Simulation summary

## monoclinic Cd4Ni2Se3Te3 in #6
DFT (PBE) results
density of states within about 0.4 eV of the Fermi level: 0.524 states/eV per atom
spin polarisation near the Fermi level: -21.31 %
largest spin moment on one atom: 0.811 μB

## monoclinic Fe2MnNi3 in #12, -1.5% biaxial strain in the (100) plane, other dimensions held
DFT (r2SCAN) results
density of states within about 0.4 eV of the Fermi level: 0.634 states/eV per atom
spin polarisation near the Fermi level: -40.89 %
largest spin moment on one atom: 3.298 μB

## orthorhombic HfNbO8Zr2 in #25, +1.5% uniaxial strain along [100]
DFT (PBE) results
remark: doubtful
density of states within about 0.4 eV of the Fermi level: 0.257 states/eV per atom

## hexagonal Au2HgSn in #187, at 0.5 GPa
DFT (PBE) results
density of states within about 0.4 eV of the Fermi level: 0.357 states/eV per atom

## monoclinic N4Nb3Ta in #5, C2 order with 50% unlike pairs
DFT (PBE) results
density of states within about 0.4 eV of the Fermi level: 0.109 states/eV per atom

## trigonal CN2NbW2 in #156
DFT (r2SCAN) results
density of states within about 0.4 eV of the Fermi level: 0.497 states/eV per atom

## WMo2ReS8 in P-6m2
PBE+D3(BJ) results
density of states within about 0.4 eV of the Fermi level: 0.253 states/eV per atom

## Co3Au3O8 in R32
DFT (PBEsol) results
density of states within about 0.4 eV of the Fermi level: 0.729 states/eV per atom
spin polarisation near the Fermi level: -69.02 %
largest spin moment on one atom: 1.240 μB

## Ta2NbCo9 in P-3m1, at 5 GPa
DFT (r2SCAN) results
density of states within about 0.4 eV of the Fermi level: 0.815 states/eV per atom

## orthorhombic Ir2O8RuW in #65, -2% biaxial strain in the (100) plane
DFT (PBE) results
density of states within about 0.4 eV of the Fermi level: 0.397 states/eV per atom
energy relative to the unstrained cell: 17.95 meV/atom
mean in-plane stress, positive in tension: -12.94 GPa

## hexagonal N2NbTa in #187, P-6m2 order with 25% unlike pairs
DFT (PBEsol) results
density of states within about 0.4 eV of the Fermi level: 0.095 states/eV per atom

## monoclinic LiMn2O3 in #15
DFT (PBE) results
remark: not the ground state
density of states within about 0.4 eV of the Fermi level: 0.352 states/eV per atom
spin polarisation near the Fermi level: -21.68 %
largest spin moment on one atom: 4.015 μB

## HfZrVN3 in P3m1, on the lattice of HfZrNbN3
DFT (PBE) results
density of states within about 0.4 eV of the Fermi level: 0.527 states/eV per atom

## rhombohedral Al2Cu3S6 in #146
LAK results
density of states within about 0.4 eV of the Fermi level: 0.538 states/eV per atom

## trigonal Al5As5GaP in #156
revPBE+D3 results
density of states within about 0.4 eV of the Fermi level: 0.273 states/eV per atom

## trigonal CSi2 in #156
SCAN results
density of states within about 0.4 eV of the Fermi level: 0.141 states/eV per atom

## monoclinic Al2Co in #15, on the lattice of CoIn2
DFT (PBE) results
remark: doubtful
density of states within about 0.4 eV of the Fermi level: 0.742 states/eV per atom

## tetragonal CoFe7Ni5Pd in #99, -0.5% biaxial strain in the (001) plane
DFT (PBEsol) results
density of states within about 0.4 eV of the Fermi level: 0.918 states/eV per atom
spin polarisation near the Fermi level: -29.35 %
largest spin moment on one atom: 2.643 μB
energy relative to the unstrained cell: 0.463 meV/atom
mean in-plane stress, positive in tension: -1.149 GPa

## orthorhombic Ge3Si7W5 in #42, +2% uniaxial strain along [100]
AM05 results
density of states within about 0.4 eV of the Fermi level: 0.172 states/eV per atom

## monoclinic NbRu2Si2Zr in #6, +2% biaxial strain in the (010) plane, other dimensions held
DFT (PBEsol) results
density of states within about 0.4 eV of the Fermi level: 0.677 states/eV per atom
energy relative to the unstrained cell: 17.52 meV/atom
mean in-plane stress, positive in tension: 9.061 GPa

## monoclinic Ge5Si5Ta2W3 in #8, -3.6% uniaxial strain along [010]
DFT (r2SCAN) results
density of states within about 0.4 eV of the Fermi level: 0.240 states/eV per atom

## hexagonal CNb in #186
LAK results
density of states within about 0.4 eV of the Fermi level: 0.467 states/eV per atom

## trigonal PbSiSn in #156
DFT (PBEsol) results
density of states within about 0.4 eV of the Fermi level: 0.446 states/eV per atom

## ZrNb7N8 in Cmmm
DFT (PBEsol) results
density of states within about 0.4 eV of the Fermi level: 0.452 states/eV per atom